Br3 Se1 in Cm | HSE06+D3 | shortest bond length from Br to its first coordination sphere: 2.362 Å | first-shell Br bond distance (max.): 2.733 Å